{"formula": "orthorhombic (NO2)SbF6", "sg": "Cmmm", "xc": "r2SCAN+rVV10", "net magnetic moment [μB/atom]": 0.00}
{"formula": "trigonal Zr3Ta6C8", "sg": "P-31m", "xc": "DFT (r2SCAN)", "net magnetic moment [μB/atom]": 0.00}
{"formula": "trigonal Ca2MgSn3Te6", "sg": "P-3m1", "xc": "HSE06+D3", "net magnetic moment [μB/atom]": 0.00}
{"formula": "triclinic SnTa2SeS4", "sg": "P-1", "xc": "r2SCAN+rVV10", "net magnetic moment [μB/atom]": 0.00}
{"formula": "triclinic H2BPO5", "sg": "P1", "xc": "r2SCAN+rVV10", "net magnetic moment [μB/atom]": 0.00}
{"formula": "monoclinic Si7B5C7", "sg": "Cm", "xc": "DFT (r2SCAN)", "net magnetic moment [μB/atom]": 0.00}
{"formula": "tetragonal Cd14GeTe16", "sg": "P-42m", "xc": "r2SCAN+rVV10", "net magnetic moment [μB/atom]": 0.00}
{"formula": "rhombohedral Ni4ZnGa6Ge2", "sg": "R-3m", "xc": "DFT (r2SCAN)", "net magnetic moment [μB/atom]": 0.00}
{"formula": "tetragonal VTe", "sg": "P4/nmm", "xc": "r2SCAN+rVV10", "net magnetic moment [μB/atom]": 0.00}
{"formula": "tetragonal NiPdTe", "sg": "P4/nmm", "xc": "r2SCAN+rVV10", "net magnetic moment [μB/atom]": 0.00}
{"formula": "monoclinic RbZr10O4N8", "sg": "P2_1/m", "xc": "DFT (r2SCAN)", "net magnetic moment [μB/atom]": 0.00}
{"formula": "Sc2Ti6TaN11", "sg": "P-1", "xc": "DFT (r2SCAN)", "net magnetic moment [μB/atom]": 0.00}
{"formula": "orthorhombic Cu(NO3)2", "sg": "Fdd2", "xc": "r2SCAN+U+rVV10", "remark": "the magnetic order is undecided", "net magnetic moment [μB/atom]": 0.00}
{"formula": "monoclinic Gd12Ga4O23", "sg": "Pm", "xc": "DFT (r2SCAN)", "remark": "the magnetic order is undecided", "net magnetic moment [μB/atom]": 0.72}
{"formula": "trigonal Cd3Sn2TeI4Br4", "sg": "P-3m1", "xc": "r2SCAN+rVV10", "net magnetic moment [μB/atom]": 0.00}
{"formula": "orthorhombic CsRb2Pd4Sn2", "sg": "Fmm2", "xc": "r2SCAN+rVV10", "remark": "the magnetic order is undecided", "net magnetic moment [μB/atom]": 0.07}
{"formula": "orthorhombic YTaC2", "sg": "Pnma", "xc": "DFT (r2SCAN)", "net magnetic moment [μB/atom]": 0.00}
{"formula": "CsSnTe2", "sg": "I4/mcm", "xc": "r2SCAN+rVV10", "net magnetic moment [μB/atom]": 0.00}
{"formula": "rhombohedral CuZn7Be7InS16", "sg": "R3m", "xc": "DFT (r2SCAN)", "net magnetic moment [μB/atom]": 0.00}
{"formula": "tetragonal NaAlTe2", "sg": "I4/mcm", "xc": "r2SCAN+rVV10", "net magnetic moment [μB/atom]": 0.00}
{"formula": "Sc2TaGaC2", "sg": "P63/mmc", "xc": "DFT (r2SCAN)", "net magnetic moment [μB/atom]": 0.00}
{"formula": "triclinic SnO(SO4)", "sg": "P-1", "xc": "hybrid DFT (HSE06)", "net magnetic moment [μB/atom]": 0.00}
{"formula": "monoclinic LiPrSi2O6", "sg": "C2/c", "xc": "DFT (r2SCAN)", "remark": "4f moments left out", "net magnetic moment [μB/atom]": 0.00}
{"formula": "triclinic Zn4Ti3Ge3O16", "sg": "P-1", "xc": "DFT (r2SCAN)", "net magnetic moment [μB/atom]": 0.00}
{"formula": "rhombohedral Ni3CdInS2", "sg": "R-3m", "xc": "r2SCANh", "net magnetic moment [μB/atom]": 0.00}
{"formula": "monoclinic CrUO6", "sg": "C2/m", "xc": "r2SCAN+rVV10", "net magnetic moment [μB/atom]": 0.00}
{"formula": "orthorhombic Mg2In2O5", "sg": "Pbam", "xc": "DFT (r2SCAN)", "net magnetic moment [μB/atom]": 0.00}
{"formula": "orthorhombic SmYGe2", "sg": "Pmn2_1", "xc": "DFT (PBEsol)", "remark": "4f moments left out", "net magnetic moment [μB/atom]": 0.00}
{"formula": "tetragonal LaO", "sg": "P4/nmm", "xc": "DFT (r2SCAN)", "remark": "the magnetic order is undecided", "net magnetic moment [μB/atom]": 0.06}
{"formula": "triclinic Ba8Sr7Ca8EuMo8O48", "sg": "P1", "xc": "HSEsol", "remark": "the magnetic order is undecided", "net magnetic moment [μB/atom]": 0.09}
{"formula": "tetragonal V4WC4", "sg": "I4/m", "xc": "DFT (r2SCAN)", "net magnetic moment [μB/atom]": 0.00}
{"formula": "Tl2InCr2NbSe8", "sg": "C2/m", "xc": "DFT (r2SCAN)", "net magnetic moment [μB/atom]": 0.00}